DFT results

Q: What does PBE+D3 give for a freestanding sheet of monoclinic Ag1 Br4 Ga1 (C2/m) (2-layer stack)?
A: The conduction band minimum below the vacuum level is 4.76 eV.

Q: What does LDA give for the (110) surface plane of zinc-blende AlAs (F-43m) (8.1 Å slab)?
A: The conduction band minimum below the vacuum level is 4.50 eV.
In experiments on AlAs (zincblende, F-43m), the electron affinity is 3.5 eV (298 K).